First-principles data

At the optB88-vdW level, MnFe<sub>4</sub>Pt<sub>3</sub>Ni<sub>4</sub> in Pmmm shows a D(E) averaged from about 0.4 eV below to about 0.4 eV above E<sub>F</sub> of 0.897 states/eV per atom, a spin polarisation near the Fermi level of -47.88 % and a largest atomic spin magnetic moment of 3.300 μB. At the PBEsol level, TiGa2 in Cmmm shows a calculated density of 6.792 g/cm³, a ⟨d<sub>NN</sub>⟩ of 2.652 Å, a length of lattice vector a of 3.846 Å, a lattice constant b of 12.10 Å, a lattice constant c of 3.936 Å and an average distance from the Ga site to its 12 nearest neighbors of 2.786 Å. According to r²SCAN, FrK<sub>2</sub>AgAu<sub>2</sub>P<sub>2</sub> in C2/m has a directionally averaged hole effective mass (harmonic mean) of 0.371 m_0 and a median photon energy of the optical transitions of 3.731 eV. At the PBEsol level, Ge3Sn4C3 in R3m shows a mean atomic volume of 18.9 Å^3/atom. According to PET-OMat-S (machine-learned potential), CoPt<sub>5</sub>Cu<sub>4</sub> in P4/mmm has a minimum optical phonon frequency ω<sub>min</sub> at the Γ point (imaginary modes negative) of 38.96 cm⁻¹. According to HSE06+D3, C<sub>20</sub>H<sub>16</sub> in P-1 (at a pressure of 1.5 GPa) has a distance from carbon to the furthest atom in its first coordination sphere of 1.499 Å and a relative change in volume ΔV/V<sub>0</sub> of -9.116 %. At the PBEsol level, In<sub>2</sub>B<sub>2</sub>Al<sub>3</sub>As<sub>7</sub> in R3m (biaxial ε<sub>∥</sub> = -3%, (0001) plane) shows a mean atomic volume of 20.7 Å^3/atom. According to PBE0-1/3, BaMnCO<sub>3</sub>F<sub>2</sub> in P6<sub>3</sub>/m (collinear AFM, moments changing sign from one (0001) plane to the next) (remark: doubtful: it includes the strain energy of another functional's geometry) has an energy referenced to the solution from a ferromagnetic initial guess of 0.02 meV per Mn atom.